First-principles data

crystal	symmetry	system	theory	net magnetic moment μ [μ_B/atom]
KNiGaF6	P312	spins up-up-down	mBEEF	0.07
F6NiSb	R-3	-	DFT-r2SCAN	0.14